formula; space group; case; theory; remark; result
Mg2GeO4; Pnma; O vacancy, site 8d at 0.16 0.52 0.27; r²SCAN with HSE06 band edges; further charges may be stable; "E_ZPL (electron capture, initial charge +2) 2.91 eV; relaxation energy for electron capture in charge state +2 2.24 eV; average phonon energy for electron capture in charge state +2 14 meV; lower limit of the Huang-Rhys parameter for electron capture at q = +2 154.8; configuration-coordinate crossing-point barrier for electron capture by the +2 charge state 0.05 eV"
LaSbS2Br2; P2_1/c, #14; V_{Br} defect, 4e (0.42, 0.12, 0.37); r²SCAN+rVV10 with HSE06 band edges; further charges may be stable; "zero-phonon line energy E_ZPL for capture of a hole by the defect with charge 0 2.21 eV; dFC (hole capture, initial charge state 0) 0.93 eV; ⟨ħω⟩ (h⁺ capture, initial q = 0) 17 meV; lower limit on the Huang–Rhys factor for hole capture by a center of charge 0 53.6; classical barrier height Eb for nonradiative h⁺ capture at q = 0 0.45 eV; PL peak position for radiative hole capture by the 0 charge state 1.29 eV"